DFT results

Formula  Space group  System  Method  Remark  Result
Cd2HgSe3  P2_1  neutral vacant selenium site (site 2 of 3), 24-atom cell, from the pure elements  r2SCAN meta-GGA  -  ΔE_f 1.9 eV
Mg4NiO5  C2/m  -  vdW-DF-cx  -  largest local spin magnetic moment μ_spin 1.523 Bohr magnetons
Mg2HgS3(010) surface  Fdd2  6.1 Å film  optB88-vdW  -  E_vac − E_CBM 4.1 eV
La4AuBr5(010) surface  C2/m  4.1 Å film  HSE06 hybrid DFT  doubtful: the gap is so narrow that the bands may be crossed or inverted  calculated E_g^dir 0.225 eV